* fcc Cu asymmetric Σ75 grain boundary (3 -4 0)/(2 -11 10) (52.2°) with interstitial O, site 69 of 96, sorted from most to least stable with an ML potential, 1.04 solute atoms nm⁻²: PBEsol + Landauer transport (remark: the same calculation in r2SCAN missed its lab check on pure metals' clean boundaries; it moved off that site as it relaxed) additional specific resistance due to the solute 0.14 fΩ m², area-specific resistance 0.335 fΩ m², ⟨R⟩, average electron reflection probability 28.1 %, conductance per area from the Landauer formula 0.8401 ×10¹⁵ S/m²
* fcc Rh asymmetric Σ75 grain boundary (3 -4 0)/(2 -11 10) (52.2°) with interstitial O, site 2 of 164, sorted from most to least stable with an ML potential, 0.92 solute atoms nm⁻²: r2SCAN + Landauer transport (remark: this method missed its lab check on pure metals' clean boundaries; the solute changed the boundary's structure) additional specific resistance due to the solute 0.012 fΩ m², area-specific resistance 0.426 fΩ m², 1 − T̄ for electrons incident from the (3 -4 0) grain (T̄ = mean transmission probability) 50.1 %, 1 − T̄ for electrons incident from the (2 -11 10) grain (T̄ = mean transmission probability) 49.5 %, conductance per area from the Landauer formula 1.169 ×10¹⁵ S/m²
* O at the Σ19 (116)[1-10] symmetric tilt grain boundary in bcc Mo, interstitial, 1.63 solute atoms per nm²: r2SCAN + Landauer transport (remark: this method missed its lab check on pure metals' clean boundaries; may not be converged) additional specific resistance due to the solute 0.085 fΩ m², area-specific resistance 0.936 fΩ m², ⟨R⟩, average electron reflection probability 53.6 %, conductance per area from the Landauer formula 0.5729 ×10¹⁵ S/m²
* Al at the Σ7 (21-30)[0001] symmetric tilt grain boundary in hcp Ru, replacing Ru, 1.64 solute atoms per nm²: PBEsol + Landauer transport (remark: the same calculation in r2SCAN missed its lab check on pure metals' clean boundaries; may not be converged) additional specific resistance due to the solute 0.123 fΩ m², area-specific resistance 0.702 fΩ m², ⟨R⟩, average electron reflection probability 50.6 %, conductance per area from the Landauer formula 0.7207 ×10¹⁵ S/m²
* NiAl (CsCl structure) Σ3 (112)[1-10] STGB containing Sn substituted for Ni, 1.24 solutes per nm² of boundary: r2SCAN + Landauer transport (remark: this method missed its lab check on pure metals' clean boundaries; may not be converged) additional specific resistance due to the solute 0.061 fΩ m², area-specific resistance 0.351 fΩ m², ⟨R⟩, average electron reflection probability 26.9 %, conductance per area from the Landauer formula 0.7653 ×10¹⁵ S/m²